Calculations on tetragonal ordered CaPt2Ge1.5Si0.5(100) (No. 115) (top layer CaPt2GeSi, then CaPt2Ge2) with r2SCAN meta-GGA yield a work function Φ of 4.1 eV.

With r2SCAN meta-GGA, we obtain for orthorhombic V3B4(001) (No. 71) (top layer V, then B) a work function Φ of 3.9 eV.

With r2SCAN meta-GGA, we obtain for hexagonal YFeCo3B(10-11) (No. 191) (top layer Y, then Fe) a work function Φ of 3.1 eV.

Calculations on C15 TaCo2(100) (No. 227) (top layer a half layer of Ta, then 2 Co) with r2SCAN meta-GGA yield a work function Φ of 4.2 eV.

Calculations on the (001) surface of BaSrZn (I4mm) (ending in Sr over Zn) with r2SCAN meta-GGA yield a work function Φ of 2.8 eV.

With r2SCAN meta-GGA, we obtain for hexagonal Zr3NiRhPdAl3(11-20) (No. 174) (top layer 2 Al, then NiRhPd) a work function Φ of 4.3 eV.

With r2SCAN meta-GGA, we obtain for monoclinic FeNi(20-1) (No. 12) (top layer Ni, then Fe) a work function Φ of 4.4 eV.

With r2SCAN meta-GGA, we obtain for tetragonal La2Ir3PtAl4(100) (No. 115) (top layer LaIr2Al2, then LaIrPtAl2) a work function Φ of 3.8 eV.

With r2SCAN meta-GGA, we obtain for the (10-12) surface of CaAuSb (P63/mmc) (ending in AuSb over 2 Ca) a work function Φ of 3.6 eV.

Calculations on the (31-2) surface of Zr4N5 (C2/m) (ending in N over Zr4N3) with r2SCAN meta-GGA yield a work function Φ of 2.5 eV.

With r2SCAN meta-GGA, we obtain for the (001) surface of Nb6Sn5 (Immm) (ending in Nb over Sn) a work function Φ of 4.2 eV.

Calculations on cubic NiGaCr4Se8(111) (No. 216) (top layer a half layer of Cr, then Ni) with r2SCAN meta-GGA yield a work function Φ of 5.2 eV.

Calculations on the (100) surface of ScZrIn2 (P4/mmm) (ending in ScZr over 2 In) with r2SCAN meta-GGA yield a work function Φ of 3.3 eV.

With r2SCAN meta-GGA, we obtain for the (10-11) surface of Ca3Rh4Al12 (P63/mmc) (ending in Al over Al and 2 Ca) a work function Φ of 3.3 eV.

Calculations on hexagonal La3FeAl3Ge2(0001) (No. 189) (top layer La3Fe, then Al3Ge2) with r2SCAN meta-GGA yield a work function Φ of 2.9 eV.

Calculations on the (001) surface of CaCo2P2 (I4/mmm) (ending in Ca over P) with r2SCAN meta-GGA yield a work function Φ of 2.8 eV.